First-principles data

Task: estimate the rev-vdW-DF2 result for the reaction Hf(cyclo[CCHCHCHCH])(NH)Cl* → Hf(cyclo[CCHCHCHCH])(NH)* + Cl* on Hf/N-terminated HfN(100).
Answer: Hf-Cl distance in the transition state (breaking bond) 3.40 Å, magnitude of the transition state's imaginary frequency (rigid slab) 67 cm-1, net Bader charge on the adsorbate in the transition state -1.30 e and zero-point correction to the forward barrier -0.02 eV